r2SCAN+U predicts that K2BaNi2TeO9 (P63/mmc) has a net magnetic moment of 0.0 μB/atom.
PBE0 gives SrLa2UO7 (Cmcm) a volume of 16 Å³/atom.
r2SCAN+U predicts that LiNiVO4 (P4122) has a shear modulus of 73 GPa and a Young's modulus of 185 GPa.
r2SCAN predicts that Li5AlSiSe2 (P-3m1) has a formation energy of -1.0 eV/atom.
r2SCAN predicts that Bi2GeO5 (Cmc21) has a mean electron effective mass of 0.64 m_e.
r2SCAN gives ordered TaAlGe0.5Si0.5 (Amm2) a formation energy of -0.3 eV/atom.
r2SCAN+rVV10 gives Ta3Ir4Al2Sb3 (Fmm2) a shear modulus of 76 GPa and a Young's modulus of 200 GPa.
r2SCANh gives Cu15RhB16S32 (P-4) a theoretical band gap of 1.4 eV.
r2SCAN gives SrHf7N8 (Fm-3m) a formation energy of -1.7 eV/atom.
r2SCAN predicts that Mg8ScZr7N16 (P-42m) has a volume of 11 Å³/atom.
r2SCAN, against HSE06's band edges predicts that interstitial H (H_i) in rocksaline MgWN2 has a defect's donor level, below the conduction-band bottom of 0.51 eV, a defect's deepest level, from the nearer band edge of 0.51 eV and a formation energy of interstitial H⁺ at the valence-band top of 2.75 eV.
r2SCAN+rVV10 gives In8AsP7 (F-43m) a net magnetic moment of 0.0 μB/atom.
r2SCAN gives Fe4Pt4Ge (I4/mmm) a largest atomic moment of 3.11 μB, a magnetisation of 1.20 T, a size of the spin polarisation at Fermi level of 45 % and a lead of parallel spins over the best other order of 21.1 meV per magnetic atom.
r2SCAN gives TbFeAl2 (Cmcm) a bulk modulus of 86 GPa.
r2SCAN+rVV10 predicts that HfTe4 (P21/m) has a volume of 33 Å³/atom.
r2SCAN predicts that a (11-20) slab of TiSnO3 (R3m) has an ionization energy of 4.6 eV.
r2SCAN gives a (10-14) slab of Na6Bi2O (R-3) (remark: on (10−14), nearest to Na and O) a barrier to splitting gaseous H2 in r2SCAN of 0.06 eV and a transition-state energy for splitting H2 in r2SCAN of 0.06 eV.
r2SCAN gives a (11-20) slab of LaNi2Rh3 (P6/mmm) (ISPIN = 1) a surface energy of 2.0 J/m2.
r2SCAN predicts that Ni6CdZnB4 (C2/m) has a formation energy of -0.2 eV/atom.
the study of a defect (r2SCAN, against HSE06's band edges, with one trapped carrier's self-interaction removed) predicts that a P-for-S substitution (P_S) in ZnBeS2 (Pca21) has a defect's formation energy in mid-gap, under the growth that favours it of 0.60 eV.
r2SCAN gives a (10-10) slab of Zr2In (P63/mmc) a surface energy of 1.7 J/m2.
HSE06 gives Cu2ZnGeO4 (P2/c) a theoretical least direct gap of 2.26 eV, a theoretical band gap with spin-orbit coupling of 2.13 eV, a density of 6.13 g/cm³ and an energy above competing phases of 27 meV/atom.
r2SCAN gives VSi4C5 (I-4) a density of 3.46 g/cm³, an energy above competing phases of 259 meV/atom and a cohesive energy of 6.24 eV/atom.
r2SCAN predicts that Co2Au4Al2Si (I4/mmm) has a volume of 14 Å³/atom.
r2SCAN gives CoRh2Zn (Fm-3m) a shear modulus of 79 GPa and a Young's modulus of 210 GPa.
HSE06+D3 predicts that ZnBe3Te4 (I-42m) has a formation energy of -0.5 eV/atom.
r2SCAN+U gives LiTiP2O7 (P21) a theoretical least direct gap of 2.03 eV.
r2SCAN predicts that ordered Mg0.75Cd0.25O (Cmmm) has a density of 5.00 g/cm³, an energy above competing phases of 77 meV/atom and a cohesive energy of 4.66 eV/atom.
r2SCAN gives MgPtSc8Te8 (R-3) a largest atomic moment of 0.31 μB, a magnetisation of 0.00 T, a size of the spin polarisation at Fermi level of 0.00 % and a lead of parallel spins over the best other order of -9 meV per magnetic atom.
HSE06 predicts that LiSr2Zn2GaN4 (Cm) has a theoretical least direct gap of 2.15 eV and a theoretical band gap with spin-orbit coupling of 2.15 eV.
r2SCAN+rVV10 gives a (001) slab of K2PbSnBr2Cl4 (P21/c) a surface energy of 0.2 J/m2.
HSE06 gives CuBe2AlTe3Se (P1) a theoretical least direct gap of 2.30 eV, a density of 5.07 g/cm³ and an energy above competing phases of 50 meV/atom.